Calculated properties

| Crystal | Space group | System | Theory | Remark | Cell volume per atom [A^3/atom] |
|---|---|---|---|---|---|
| HfTi3C4 | C2/m | - | GFN1-xTB (tight binding) | - | 10.4 |
| Ge2SiC | Pmm2 | uniaxial [010] strain of -2% | PET-MAD-S 1.6 (machine-learned potential) | doubtful: it relaxed to a cell whose proportions differ from the given one's by over 8% | 15.8 |
| ordered Cd0.5Zn0.5S | Ima2 | under biaxial strain of -4.5% in the (100) plane | GGA-PBE | - | 21.9 |
| ordered Li3P0.5As0.5 | P-6m2 | under biaxial strain of +1.5% in the (10-10) plane | optB86b-vdW | - | 15.7 |
| Ti3HfSe5O3 | Pmm2 | at 6 GPa | MACE-MPA-0 (machine-learned potential) | - | 18.2 |
| ordered Hg0.5Zn0.5S | Cm | under biaxial strain of +0.8% in the (001) plane | PET-MAD-S 1.6+D3(BJ) (machine-learned potential) | - | 22.4 |
| KLaF4 (potassium lanthanum fluoride) | P-6m2 | - | PBE+D3(BJ) | - | 13.9 |
| Si5Ge3 | P-43m | +2.4% biaxial strain in the (111) plane | MACE-MPA-0 (machine-learned potential) | - | 22.2 |